Simulation summary

r2SCAN+D3(BJ)-ATM predicts that AlGeKO$_{4}$ (I$\bar{4}$) has a min. optical phonon freq. at Γ (imag. as negative) of 105.4 cm⁻¹, an orientationally averaged electronic relative permittivity ε$_{r}$,∞ of 2.432, a n$_{avg}$ (long-wavelength limit, mean over directions) of 1.559 and a birefringence (n$_{e}$ − n$_{o}$) of -0.009.
PBEsol gives Al4P2BiSb (P-4m2) a min. optical phonon freq. at Γ (imag. as negative) of 45.61 cm⁻¹.
PBEsol gives AgTl4AlSe8 (P-42m) (on the lattice of AgIn4AlSe8) a min. optical phonon freq. at Γ (imag. as negative) of 24.39 cm⁻¹.
HSEsol+SOC predicts that chalcopyrite GeP$_{2}$Zn (I$\bar{4}$2d) (-0.5% biaxial strain in the (110) plane) has a min. optical phonon freq. at Γ (imag. as negative) of 99.16 cm⁻¹.
r2SCAN predicts that CsRbS (P42/mmc) has a min. optical phonon freq. at Γ (imag. as negative) of 43.00 cm⁻¹, a κ$_{l}$,avg (300 K) of 1.072 W/m·K, a lattice thermal conductivity κ$_{⊥}$ (normal to c) at 300 K of 1.098 W/m·K, a lattice thermal conductivity κ$_{L}$ along c at 300 K of 1.021 W/m·K and a direction-averaged lattice contribution to the thermal conductivity at 300 K with every element isotopically pure of 1.073 W/m·K.
r2SCAN gives Pb2CuAuO4 (P4/mmm) a min. optical phonon freq. at Γ (imag. as negative) of -73.42 cm⁻¹.
PBEsol predicts that AsGeV (I4mm) has a min. optical phonon freq. at Γ (imag. as negative) of 169.2 cm⁻¹.
HSE06 gives AgCu$_{5}$ (P4/mmm) (at 10 GPa) a min. optical phonon freq. at Γ (imag. as negative) of 83.88 cm⁻¹.
r2SCAN gives GaGeMn$_{2}$ (I4mm) a min. optical phonon freq. at Γ (imag. as negative) of 91.91 cm⁻¹.
HSE06 gives O$_{6}$RuSrTe (P312) (at 20 GPa) a min. optical phonon freq. at Γ (imag. as negative) of 97.24 cm⁻¹.
PBEsol gives MgAl2TiO6 (R3) a min. optical phonon freq. at Γ (imag. as negative) of 241.8 cm⁻¹.
rVV10 gives FOSb (P2$_{1}$) a min. optical phonon freq. at Γ (imag. as negative) of 91.31 cm⁻¹.
PBEsol predicts that Sr2SeH2 (P-3m1) has a min. optical phonon freq. at Γ (imag. as negative) of 98.18 cm⁻¹, an orientationally averaged electronic relative permittivity ε$_{r}$,∞ of 4.522, a n$_{avg}$ (long-wavelength limit, mean over directions) of 2.127 and a birefringence (n$_{e}$ − n$_{o}$) of -0.013.
HSE06 predicts that NiV$_{5}$ (P2/m) has a min. optical phonon freq. at Γ (imag. as negative) of 95.73 cm⁻¹.
PBEsol gives FInO (P2$_{1}$/c) a min. optical phonon freq. at Γ (imag. as negative) of 73.15 cm⁻¹.
PBEsol gives In$_{6}$N$_{3}$OS$_{2}$ (C2/m) a min. optical phonon freq. at Γ (imag. as negative) of -126.7 cm⁻¹.
r2SCAN gives Ga$_{2}$MnRu$_{3}$ (P$\bar{3}$m1) (on the lattice of MnNi3Ga2) a min. optical phonon freq. at Γ (imag. as negative) of 181.3 cm⁻¹.
MACE-MPA-0 (machine-learned potential) predicts that Al$_{2}$As$_{2}$InN (Cm) (remark: doubtful: it relaxed to a cell whose proportions differ from the given one's by over 8%) has a min. optical phonon freq. at Γ (imag. as negative) of 77.19 cm⁻¹.
MACE-MPA-0 (machine-learned potential) predicts that AlGaN$_{4}$Sc$_{2}$ (P4mm) has a min. optical phonon freq. at Γ (imag. as negative) of -171.1 cm⁻¹.
r2SCAN predicts that RbLaS2 (P-3m1) has a min. optical phonon freq. at Γ (imag. as negative) of 50.11 cm⁻¹, a κ$_{l}$,avg (300 K) of 2.979 W/m·K, a lattice thermal conductivity κ$_{⊥}$ (normal to c) at 300 K of 3.564 W/m·K, a lattice thermal conductivity κ$_{L}$ along c at 300 K of 1.811 W/m·K and a direction-averaged lattice contribution to the thermal conductivity at 300 K with every element isotopically pure of 2.994 W/m·K.
MACE-MPA-0 (machine-learned potential) gives monoclinic Cu2SiS3 (Cc) (+5.4% shear strain between [010] and [100]) a min. optical phonon freq. at Γ (imag. as negative) of 57.97 cm⁻¹.
PET-OMat-S (machine-learned potential) gives Al$_{2}$NP (P3m1) (+1.6% biaxial strain in the (11-20) plane, other dimensions held) a min. optical phonon freq. at Γ (imag. as negative) of 147.4 cm⁻¹.
HSE06 gives Cd$_{3}$HgSTe$_{3}$ (Pm) (at 1.5 GPa) a min. optical phonon freq. at Γ (imag. as negative) of 21.07 cm⁻¹.
PBEsol gives Hf$_{2}$N$_{2}$S (Immm) a min. optical phonon freq. at Γ (imag. as negative) of 93.79 cm⁻¹.